First-principles data

DFT-r2SCAN run on Sc4MgNi5 [P4/mmm] finished: CIE L* = 68, CIELAB a* (+ red, − green) = 8, CIELAB b* (+ yellow, − blue) = 0.00, chroma C* = 8
DFT-r2SCAN run on Nb2IrPd2 [Immm] finished: mean atomic volume = 15.7 Å³ per atom
r²SCAN+U shifted to the HSE06 gap run on ZnCoF6 [P-31c] finished: refractive index at 589 nm (E ⊥ c) = 1.91, refractive index for 589 nm light polarised parallel to the c-axis = 1.95
DFT-r2SCAN run on Nb2S2ICl [Imm2] finished: calculated min. direct gap = 0.34 eV, calculated band gap with SOC = 0.33 eV